VASP (PBEsol with hybrid band edges) predicts that GaAs containing 10^20.3 Zn atoms/cm³, grown at 900 °C and anion richness 0.65 (0 = anion-poor, 1 = anion-rich) has a log₁₀ of the hole density in cm⁻³ of 20.17, a common logarithm of the solubility per cubic centimeter of 20.34 and a supersaturation expressed as a chemical potential difference of -0.0106 eV.

DFT-r2SCAN predicts that Pt2Na2O3 (#92) has a total magnetic moment per atom of 0.00 μ_B/atom.

r²SCAN+rVV10 gives ZnSb2F12 (R-3) a total magnetic moment per atom of 0.00 μ_B/atom.

DFT-HSE06 predicts that zinc metagermanate ilmenite has a ΔE_f of -1.64 eV per atom.